DFT results

When an O atom (bonded to 3 Ga; to 3 Ga and 1 Zn without the defect; 1.67 Å from the defect) at interstitial H (charge -1; as a hydroxyl; nearest metals In at 2.6 Å, In at 2.6 Å, Ga at 2.7 Å, Ga at 2.8 Å and In at 2.8 Å) in low-density amorphous InGaZnO<sub>4</sub> (5.24 g/cm³) is calculated with DFT (r2SCAN) (remark: not checked against measurements; a learned potential made the glass; metals trap two of the electrons, and in HSE06 such forms are almost never as stable as charge +1; without the cell's charged background, about 0.2 eV higher per unit of positive charge; with the core hole its sign may differ), the initial-state contribution to the O 1s binding energy shift from the average over O atoms in the defect-free film is 0.14 eV and the O 1s BE shift (initial state only, same atom, defective minus pristine) is -0.74 eV.